DFT results

r2SCAN predicts that Ta substituting for Ge in ordered Ge0.25Si0.75 (P-4m2) (ordered alloy) has a distance between Ta and its nearest neighbor Si in the +1 charge state of 2.44 angstrom, a Ta off-site displacement, q = +1 of 0.84 angstrom, a distance between Ta and its nearest neighbor Si in the 0 charge state of 2.50 angstrom, a Ta off-site displacement, q = 0 of 0.07 angstrom, a distance between Ta and its nearest neighbor Si in the -1 charge state of 2.49 angstrom and a Ta off-site displacement, q = -1 of 0.01 angstrom.
HSE06 predicts that interstitial Ta in diamond cubic Si (Fd-3m) has a distance between Ta and its nearest neighbor Si in the +2 charge state of 2.50 angstrom, a distance between Ta and its nearest neighbor Si in the +1 charge state of 2.43 angstrom, a distance between Ta and its nearest neighbor Si in the 0 charge state of 2.42 angstrom and a distance between Ta and its nearest neighbor Si in the -1 charge state of 2.42 angstrom.